Computed values

V_N defect in the interface region of SiO$_{2}$ on GaN(1-100), 1.8 Å inside the GaN layer from interface no. 2, 4-fold Ga coordination | TASK (remark: one site in one model; the defect moves or rebonds away from this site; its rebonding leaves an atom further out short of a bond; not converged with the cell's size; a charge may be bound only by the small cell; the same calculation in HSE06 missed its lab check) | effective correlation energy U (charge +2): -1.40 eV
clean Ir(111) surface, N atom (bonded to 2 C and Ta) of intact adsorbed Ta(NtBu)(NEt2)3, at a coverage of 0.63/nm² | r2SCAN on r2SCAN+rVV10 geometries | Bader charge of N (ground state): -1.26 e | Bader charge of N (with the core hole, counting its charge): -1.18 e | adsorbate's gain of Bader electrons with the core hole (which overstates the charge transfer): 0.71
AlI$_{2}$(ads) → AlI(ads) + I(ads) on Al-terminated D023-ZrAl$_{3}$(110) | RPBE//rev-vdW-DF2 | activation barrier from the adsorbed reactant: 0.15 eV
the reaction SiH4* → SiH3* + H* on Si-terminated Mo3Si(110) precovered with 3.0 CO per nm², 1.35 nm² cell | harmonic transition-state theory on RPBE//rev-vdW-DF2 | log10 of the forward rate constant in s⁻¹ (200 °C): 11.2 | log10 of the forward rate constant in s⁻¹ (300 °C): 11.6 | log10 of the forward rate constant in s⁻¹ (400 °C): 11.9 | log10 of the backward rate constant in s⁻¹ (300 °C, per site at unit coverages): 12.8 | log10 of the reaction probability per collision from the gas (300 °C, if the layer doesn't block it): 0.0